Simulation summary

ZrNi5B2 [Immm, orthorhombic]
functional: r2SCAN
volume: 10.4 Å³/atom

Sc2Al3Ge2 [C2/m, monoclinic]
functional: r2SCAN
formation energy: -0.53 eV/atom

SiO2 (silica) [P212121, orthorhombic], substitutional Be impurity at the Si site (site 2 of 2), 12.5% Be-doped
functional: r2SCAN
lattice constant a: 6.728 Å
lattice constant b: 6.962 Å
lattice constant c: 7.269 Å
mean distance from the doped site to its 4 nearest neighbours: 1.589 Å
change in volume per atom: -1.067 %

TiMo2 [I4/mmm], Zr substituting for Ti, 1 in 9
functional: PBEsol
density of states within about 0.4 eV of the Fermi level: 0.850 states/eV per atom

Fe10O11 [P-1], Co substituting for Fe (site 3 of 5), 1 in 20
functional: r2SCAN
remark: not the ground state
lattice constant a: 5.146 Å
lattice constant b: 6.657 Å
lattice constant c: 6.724 Å
mean distance from the doped site to its 6 nearest neighbours: 2.147 Å
change in volume per atom: -0.205 %

Mg4Hf3ZrNi8 [I4/mmm, tetragonal]
functional: PBEsol
volume: 14.6 Å³/atom

TlNiGaF6 [P312, trigonal]
functional: r2SCAN
magnetic moment: 0.22 μB/atom

Fe2Ni3Cu (110) surface [P4/mmm, tetragonal], film thickness 7.0 Å
functional: PBEsol
surface energy: 2.61 J/m2

VTa2NbC4 (11-20) surface [R3m, rhombohedral], film thickness 4.6 Å
functional: HISS
work function: 4.09 eV

In2Ga2BAs5 [Cm]
functional: MACE-MPA-0 (machine-learned potential)
volume: 23.9 Å³/atom

MgCu5 (10-10) surface [R32, rhombohedral], film thickness 3.9 Å
functional: BEEF-vdW
work function: 4.09 eV

In3GaAsPSb2 [Amm2, orthorhombic]
functional: PBEsol
bulk modulus: 52 GPa

In3AlN3P (11-20) surface [P3m1, trigonal], film thickness 8.9 Å
functional: r2SCAN
electron affinity: 4.44 eV

RbRuCl6 [R-3m, rhombohedral], substitutional F impurity at the Cl site, 1/24 substitution
functional: SevenNet-l3i5+D3(BJ) (machine-learned potential)
substitution energy: -1.50 eV

La5P4As [Immm], (010) surface, 12.0 Å film
functional: HSE06
ionization potential: 3.90 eV

Ca3Pd4Al4 [I-42m, tetragonal], neutral Ca vacancy, 33-atom cell, μi = μi(pure element)
functional: HSE06
remark: doubtful: it includes the strain energy of another functional's geometry
formation energy: 2.69 eV

CsLaTe2 [R-3m], (11-20) surface, 9.4 Å film
functional: PBEsol
surface energy: 0.43 J/m2

ScIrNiIn [F-43m], neutral Ni-on-Sc antisite, 32-atom cell
functional: PBEsol
density of states within about 0.4 eV of the Fermi level: 0.602 states/eV per atom

B4PAsSb2 (11-20) surface [R3m, rhombohedral], film thickness 7.0 Å
functional: LDA
ionization potential: 5.27 eV

Nb10Ge7 [P-31m], neutral Nb vacancy (site 3 of 3), 34-atom cell, Nb-rich
functional: PBEsol
formation energy: 1.71 eV

Nb4VC5 (110) surface [C2/m, monoclinic], film thickness 8.8 Å
functional: MACE-MPA-0 (machine-learned potential)
surface energy: 2.54 J/m2

HfOsAs (10-10) surface [P-62m, hexagonal], film thickness 11.3 Å
functional: r2SCAN
remark: doubtful: the cells may differ in a second way, such as a distortion that only some of them made, so their differences needn't come from the stated change
surface energy: 2.07 J/m2

NbOI3 (niobium oxytriiodide) [C2, monoclinic], substitutional Mo impurity at the Nb site, 1/6 substitution
functional: HSE06
remark: doubtful: the result may have an error that comes from the set-up or the analysis
largest spin moment on one atom: 0.495 μB

In4NP3, (11-20) film, about 10 Å thick, with As for the outermost P
functional: HSE06
calculated smallest direct gap: 1.249 eV

Sr3Ga3N5 [P-1], neutral Ga vacancy (site 1 of 3), 44-atom cell
functional: HSE06
calculated widest gap near the Fermi level: 0.939 eV
calculated gap between filled and empty levels: 0.939 eV
net spin moment of the cell: 3 μB
largest spin moment on one atom: 0.727 μB

GaBAsSb [Pmm2, orthorhombic], neutral As vacancy, 32-atom cell, μi = μi(pure element)
functional: PET-MAD-S 1.6 (machine-learned potential)
remark: doubtful: a label or description may not fit the structure that was computed
formation energy: 1.29 eV

TiNbSe [P4/nmm], sheet, 2 layers
functional: MS-B86bl
work function: 4.14 eV

ordered Cd0.25Zn0.75Te (11-20) surface [R3m, rhombohedral], film thickness 8.7 Å
functional: PBEsol
surface energy: 0.28 J/m2

SeO2 (selenium dioxide) [Pmc21, orthorhombic]
functional: G0W0+BSE
binding energy of the lowest direct exciton: 1.276 eV
energy of the lowest bright exciton: 4.847 eV
onset of strong absorption (10 per μm): 4.666 eV
reflectance at 589 nm: 11.91 %
refractive index at 589 nm: 2.054
observed: SeO2 (P42/mbc): refractive index 1.76 (at 589 nm)

BaMgZn2Al2 [P-3m1, trigonal], neutral Zn self-interstitial, 24 atoms/cell
functional: HSE06
density of states within about 0.4 eV of the Fermi level: 0.386 states/eV per atom

SrLaCo (100) surface [Cmcm, orthorhombic], film thickness 5.9 Å
functional: HSE06
remark: doubtful: a label or description may not fit the structure that was computed
work function: 2.65 eV

Ba2NiF6 (0001) surface [P-3m1, trigonal], film thickness 9.0 Å
functional: HSE06
surface energy: 0.39 J/m2